DFT results

Q: What does HSEsol give for Ga3ScAl2N6 (P31m)?
A: The calculated band-gap energy is 4.05 eV.

Task: estimate the r2SCAN0 result for tetragonal sodium tantalate.
Answer: calculated band-gap energy 4.80 eV
Experiment gives NaTaO3 (orthorhombic perovskite, Pnma) a band gap of 4.0 eV.

Q: What does PBEsol+D3 give for the (100) InGaAlSb3 surface (Imm2) (t_film = 8.9 Å)?
A: The calculated band-gap energy is 0.70 eV.

Q: What does PBE give for the (11-20) La2IrAgSb2 surface (R3m) (t_film = 4.7 Å)?
A: The calculated band-gap energy is 0.62 eV.